MnTaTe$_2$ [P2$_1$/c] | r2SCAN+D3(BJ) | volume 22.8 Å³/atom
ZnRh$_3$La$_2$P$_4$ [P$\bar{4}$m2], neutral vacancy on the Rh sublattice (5-fold site), simulation box of 30 atoms | r2SCAN+SOC | density of states within about 0.4 eV of the Fermi level 0.341 states/eV per atom